| Formula | Symmetry | System | Functional | Result |
|---|---|---|---|---|
| ScZrW4 | F-43m | -2.25% biaxial strain in the (111) plane, other dimensions held | PBEsol | lowest optical phonon at the zone centre (negative if imaginary) 130.7 cm⁻¹ |
| Ca2CdIBr5 | Cm | +2.4% uniaxial strain along [010] | PET-OMAD-S+D3(BJ) (machine-learned potential) | lowest optical phonon at the zone centre (negative if imaginary) 29.51 cm⁻¹ |
| rhombohedral cadmium zinc selenide CdZn₃Se₄ | R3m | +2.4% equibiaxial strain in (11-20), other strain components zero | r2SCAN | lowest optical phonon at the zone centre (negative if imaginary) 36.21 cm⁻¹ |
| LiCdSb | P63mc | - | PET-OMat-S (machine-learned potential) | lowest optical phonon at the zone centre (negative if imaginary) 37.00 cm⁻¹ |
| trigonal rubidium potassium iodide Rb₂KI₃ | P-3m1 | - | r2SCAN | lowest optical phonon at the zone centre (negative if imaginary) 39.83 cm⁻¹ |
| gamma-TiCu | - | applied [100]–[001] shear of +4.5% | HISS | lowest optical phonon at the zone centre (negative if imaginary) 177.2 cm⁻¹ |
| LaY2O4I | P4/mmm | - | HSE06 | lowest optical phonon at the zone centre (negative if imaginary) -27.98 cm⁻¹ |
| tetragonal Al₂CO | I-42d | uniaxially strained by -2% along [100] | PBEsol | lowest optical phonon at the zone centre (negative if imaginary) 261.0 cm⁻¹; mean lattice thermal conductivity at 300 K 44.21 W/(m K); lattice thermal conductivity across the c axis at 300 K 42.25 W/(m K); lattice thermal conductivity along the c axis at 300 K 48.12 W/(m K); mean lattice thermal conductivity at 300 K with a single isotope of each element 44.27 W/(m K) |